Calculations on 8H-SiC (-2.4% biaxial strain in (11-20), no Poisson relaxation) with WC yield a mean electron mass of 0.37 m_e. In experiments on unstrained SiC (alpha, wurtzite, P63mc), the electron mass is 0.6 m_e (300 K).
Calculations on Al1 O2 S1 Y1 (space group P4mm, No. 99) ((001) in-plane biaxial strain of -1.2%) with r²SCAN yield an onset of strong absorption (10 per μm) of 4.878 eV, a reflectance at 589 nm of 13.61 %, a refractive index at 589 nm of 2.169, an extinction coefficient at 589 nm of 0.000, a refractive index at 193 nm of 2.769 and an extinction coefficient at 193 nm of 1.215.